Computed values

formula & space group & functional & density of states within about 0.4 eV of the Fermi level [states/eV per atom] \\
\hline
Ta2ZrC3 & Immm, no. 71 & DFT-PBEsol & 0.280 \\